First-principles data

Crystal & System & Functional & Remark & Sn–Cl bond length [Å] & Shortest Sn–Ir bond length to the surface [Å] & Longest Sn–Ir bond length to the surface [Å] & Height z (z = 0 at the top heavy atom of the adsorbate-free surface) [Å] \\
\hline
Ir(111), with a quarter layer of O in fcc hollows (2×2) & Sn atom (in ClSn; bonded to Cl, and to 3 Ir of the surface) of reacted SnCl4 (split into ClSn (on Ir) and 3 × Cl (on Ir)), coverage 0.98 per nm² & r2SCAN+rVV10 & other products may be lower & 2.31 & 2.72 & 2.73 & 1.0 \\